DFT-HSE06 run on HgZn4Te3S2 [P1] (remark: doubtful: it includes the strain energy of another functional's geometry) finished: alloy formation enthalpy from the I4̄ parent compounds HgZn₄S₅ and HgZn₄Te₅ = 29.11 meV/atom